Computed values

DFT (PBEsol) gives BaPbSn2O6 in Amm2 a mean electron mass of 0.37 electron masses.
HSE06+D3(BJ) gives LaZnGeI in R-3m a calculated smallest direct gap of 1.295 eV.
optB88-vdW predicts that orthorhombic K₂HfHF₅ in Amm2, orthorhombic (at 16 gigapascals) has a volume of 11.2 Å³ per atom.
DFT (PBEsol) gives AgLiAl2Te4 in I-4 a calculated smallest direct gap of 1.788 eV.
DFT (PBEsol) gives rhombohedral Ag₃Cu₃Sn₂ in R3m, rhombohedral (at 3 gigapascals) a volume of 15.7 Å³ per atom.
r2SCAN meta-GGA predicts that monoclinic Ga₃BP₂Sb₂ in Cm, monoclinic has a calculated band gap of 0.00 eV.
MACE-MPA-0 (machine-learned potential) predicts that tetragonal Ba₂OsP₂ in I4/mmm, tetragonal has a shear modulus (Hill average) of 9.71 GPa, a Young's modulus (Hill average) of 26.77 GPa, an elastic constant C11 of 53.76 GPa, an elastic constant C12 of 36.14 GPa, an elastic constant C13 of 15.98 GPa and an elastic constant C33 of 88.34 GPa.
r2SCAN meta-GGA gives monoclinic MnAg₂ in C2/m, monoclinic a density of states within about 0.2 eV of the Fermi level of 0.409 states/eV per atom and a largest spin moment on one atom of 4.134 μB.